Q: What does transition-state theory on PBE0-D3(BJ) give for the gas-phase reaction AsMe3 + HF → AsMe2F + CH4 (remark: not checked against measurements; the barrier from the reactants' complex may be much higher)?
A: The log10 of the rate per molecule in s⁻¹ under 100 Pa of the co-reactant (200 °C) is -17.8, the log10 of the rate per molecule in s⁻¹ under 100 Pa of the co-reactant (300 °C) is -14.1 and the log10 of the rate per molecule in s⁻¹ under 100 Pa of the co-reactant (400 °C) is -11.5.

Q: What does scalar-relativistic r2SCAN give for an isolated neutral La–Ir atom pair (lowest-energy state found, ratio of the interatomic potential to the unscreened nuclear repulsion) (remark: not checked against measurements; r2SCAN's free La atom has a configuration that isn't the lowest in ωB97M-V; lacks spin-orbit coupling, which matters here)?
A: The screening function (1.8 Å apart) is -6.7e-05 and the screening function (2 Å apart) is -0.000201.

Q: What does ωB97M-V//ωB97X-D3(BJ) give for gaseous Ta(O)H⁺ (doublet, cation of: hydridooxotantalum) (remark: a ground state's spin is unsure)?
A: The electronic energy of the quartet relative to the doublet is 0.14 eV.

Q: What does r2SCAN give for Re on Al's site in alpha-Al2O3 (R-3c) (remark: the spin is unsure)?
A: The unpaired electrons (charge +4) is 0.0, the unpaired electrons (charge +3) is 1, the unpaired electrons (charge +2) is 2, the unpaired electrons (charge +1) is 3, the unpaired electrons (charge 0) is 2 and the unpaired electrons (charge -1) is 1.

Task: estimate the CCSD(T)//ωB97X-D3(BJ) result for the gas-phase ion-pair dissociation e⁻ + GeCl3Br → GeCl3⁺ + Br⁻ + e⁻ (remark: not checked against measurements).
Answer: thermochemical threshold energy at 0 K 8.40 eV

Q: What does DD-PBE0 on HSE06 geometries give for the Pt-As pair (PtSi–AsSi) in silicon (Si) (charge 0, spin 1/2, about Cs symmetry, nucleus: Pt with 3 Si at 2.31 to 2.33 Å and 1 As at 2.43 Å, part of the defect and with the most spin)?
A: The net spin on the atom (in its Voronoi cell) is 0.221 electrons.

Task: estimate the harmonic transition-state theory on RPBE//rev-vdW-DF2 result for the step from cyclo[CH2CH2CHCHCH2CHCHCH]* and O* (initial state) to cyclo[CH2CHCHCHCH2CHCHCH]* and OH* (final state) on the Rh(111) facet (remark: a lower path, on which other bonds change too, may exist).
Answer: log10 of the forward rate constant in s⁻¹ (200 °C, per site at unit coverages) 0.0, log10 of the forward rate constant in s⁻¹ (300 °C, per site at unit coverages) 2.3, log10 of the forward rate constant in s⁻¹ (400 °C, per site at unit coverages) 3.9 and log10 of the backward rate constant in s⁻¹ (300 °C, per site at unit coverages) 2.2

Task: estimate the HSE06 (relaxed in HSE06) result for a-InGaZnO4 (cooled at 270 K/ps) with interstitial F (fluoride site in the -1 state, F–cation distances 2.17 Å (In), 2.17 Å (In), 2.27 Å (Zn), EF at the CB edge, w.r.t. ½F2) (remark: a learned potential made the glass; not checked against measurements; one site in one model).
Answer: formation energy (charge -1) -3.19 eV

Task: estimate the LDA result for monoclinic (P21/c) Hf0.5Zr0.5O2 with V on 6.25% of the cation sites and N on 3.12% of the anion sites (stress-free, one quasi-random Hf15Zr15V2O62N2 cell).
Answer: mean static permittivity (at fixed strain) 19.4, lowest principal static permittivity (at fixed strain) 16.3, middle principal static permittivity (at fixed strain) 20.8 and highest principal static permittivity (at fixed strain) 21.1

Q: What does LAK on r2SCAN geometries give for an In atom (bonded to 5 O; 2.62 Å from the defect) at interstitial H (charge -1; as a hydroxyl; nearest metals In at 2.5 Å, In at 2.5 Å, In at 2.6 Å, In at 2.8 Å and In at 2.8 Å) in glassy In2O3 (remark: such values missed their lab check, which had only other elements; a learned potential made the glass; it may ionize in a larger cell; metals trap two of the electrons, and in HSE06 such forms are almost never as stable as charge +1; includes a lasting rearrangement of the glass)?
A: The quadrupole coupling C_Q of ¹¹⁵In is -219 MHz.

Task: estimate the r2SCAN on r2SCAN+rVV10 geometries result for a Cl atom (in Cl3Hf; bonded to Hf; accepting an H bond from O; one of 3 alike) of the adsorbed product of the step O-H* + HfCl4 → O-HfCl3* + HCl on hydroxylated MgO(111) surface with 13.1 bridging OH groups per nm² (adsorbate coverage of 1.09 per nm²) (remark: the product may have lower forms).
Answer: Bader charge of Cl (ground state) -0.68 e, Bader charge of Cl (with the core hole, counting its charge) 0.07 e, adsorbate's gain of Bader electrons with the core hole (which overstates the charge transfer) 0.19 and range of the initial-state Cl 2p3/2 shifts over the like atoms (highest less lowest) 0.35 eV

Q: What does r2SCAN+rVV10 give for Te_Se defect in a free-standing 2H-MoSe2 monolayer?
A: The most stable charge with Fermi level in mid gap is 0.00 e.

Q: What does HISS give for a Li atom occupying an In lattice site (LiIn) in indium(III) phosphide (InP) (spin state with total moment 1 μB for defect charge -1 and 0 μB for defect charge -2)?
A: The mass-weighted displacement ΔQ between the charge states (-1/-2) is 3.75 amu^½ Å and the largest displacement of an atom between the charge states (-1/-2) is 0.33 Å.

Task: estimate the r2SCAN+rVV10//rev-vdW-DF2 result for Al(N(CH3)2)(acac)* → Al(acac)* + N(CH3)2* on the Al/Sc-terminated Al3Sc(111) surface (acac: acetylacetonate) (remark: the same calculation in rev-vdW-DF2 missed its lab check).
Answer: activation barrier from the adsorbed reactant 1.08 eV

Q: What does r2SCAN give for an In atom (with a share of the trapped electrons; neighbours O at 2.14, 2.14, 2.39 and 2.46 Å; nearest metal Zn at 2.60 Å; 1.85 Å from the defect) at an O vacancy holding one H (charge -1; as H on metal; the missing O was bonded to 2 In and 2 Zn; nearest metals Zn at 1.6 Å, In at 1.9 Å, Zn at 2.3 Å, In at 2.8 Å and Zn at 3.5 Å) in amorphous InGaZnO_x (In/Ga/Zn molar ratio 1/1/2) (remark: a learned potential made the glass; metals trap two of the electrons, and in HSE06 such forms are almost never as stable as charge +1)?
A: The gain of s electrons in the atom's sphere (relative to the same atom without the defect) is 0.21.

Task: estimate the r2SCAN on HSE06 geometries result for the O-Ge pair (O_i–Ge_Si) in alpha-quartz silicon dioxide (charge -1, spin 1/2, about C1 symmetry, nucleus: Si with 5 O at 1.64 to 1.79 Å, 1.7 Å from the atom with the most spin) (remark: the isotropic part lacks core polarization).
Answer: isotropic ²⁹Si hyperfine coupling a 43.4 MHz and axial ²⁹Si hyperfine coupling b (A∥ = a + 2b) -1.39 MHz

Task: estimate the r2SCAN result for a Ga atom (with a share of the trapped electrons; neighbours O at 1.93, 1.95, 2.05 and 2.12 Å; nearest metal Zn at 2.66 Å; 1.61 Å from the defect) at an O vacancy (charge 0; the missing O was bonded to 1 Ga and 2 Zn; nearest metals Ga at 1.6 Å, Zn at 1.7 Å, Zn at 1.7 Å, Zn at 3.0 Å and Zn at 3.2 Å) in amorphous In-Ga-Zn oxide (In:Ga:Zn = 5:1:3) (remark: not checked against measurements; a learned potential made the glass; with the core hole its sign may differ).
Answer: initial-state Ga 1s binding-energy shift (relative to its element's mean in the defect-free film) 0.55 eV and initial-state Ga 1s binding-energy shift (relative to the same atom without the defect) 0.31 eV

Q: What does scalar-relativistic LDA give for an isolated pair of neutral Ca and Rh atoms (lowest electronic state found, relative to the separate atoms) (remark: not checked against measurements)?
A: The interaction energy (2 Å apart) is -3.966 eV.

Q: What does B2GP-PLYP-D3(BJ)//ωB97X-D3(BJ) give for the gas-phase dissociation TiCl3(OPh) → TiCl3 + OPh (remark: not checked against measurements; spin-contaminated)?
A: The bond dissociation energy at 0 K is 3.70 eV.

Q: What does r2SCAN with HSE06 band edges give for a Ta atom occupying a Ti lattice site (TaTi) in tausonite (strontium titanium oxide) (at the chemical-potential limit giving the lowest formation energy, Δμ(Ta) = 0 eV, Δμ(Ti) = -0.94 eV (elemental references)) (remark: not checked against measurements)?
A: The formation energy with Fermi level at valence band top (charge +1) is -3.37 eV and the formation energy with Fermi level in mid gap is -1.70 eV.

Q: What does ωB97M-V//PBE0-D3(BJ) give for the gas-phase reaction LiI → Li + I (remark: not checked against measurements)?
A: The bond dissociation enthalpy at 298 K is 335.1 kJ/mol, the Gibbs energy of reaction at 298 K and 1 bar is 309 kJ/mol, the Gibbs energy of reaction at 500 K and 1 bar is 291 kJ/mol and the Gibbs energy of reaction at 700 K and 1 bar is 273 kJ/mol.

Task: estimate the rev-vdW-DF2//r2SCAN+rVV10 result for the reaction 1/2 O2(g) → O(surface) on O adsorbed on clean Al(100), coverage 12.6 nm⁻² (lateral cell area of 1.27 nm²) (remark: r2SCAN+rVV10 missed its lab check; a rebuilt layer, which a real surface needn't reach).
Answer: mean reaction energy (from zero up to this coverage) -4.91 eV and mean reaction energy (from 9.4 per nm² up to this coverage) -5.18 eV

Task: estimate the scalar-relativistic MP2 result for an isolated neutral Li–Ba atom pair (zero of energy at infinitely separated atoms, lowest electronic state obtained) (remark: not checked against measurements).
Answer: interaction energy (2.6 Å apart) 1.081 eV, interaction energy (2.8 Å apart) 0.730 eV and interaction energy (3 Å apart) 0.392 eV

Task: estimate the RPBE//rev-vdW-DF2 result for the reaction Ni(CH2CHCH2)(Cp)* → Ni(CH2CCH2)(Cp)* + H* on Si-terminated NiSi2(111) (remark: only an estimate, as no saddle converged).
Answer: activation barrier from the adsorbed reactant 1.03 eV and energy of the transition state relative to the gas-phase reactant 0.58 eV